First-principles data

formula	system	method	remark	quadrupolar coupling constant of ⁹¹Zr [MHz]
monoclinic O2Zr	vanadium incorporated on the zirconium sublattice, charge -1, spin 1, about C1 symmetry, nucleus: Zr with 7 O at 2.08 to 2.27 Å, 3.42 Å from the atom with the most spin	r2SCAN on HSE06 geometries	not checked against measurements	-17.7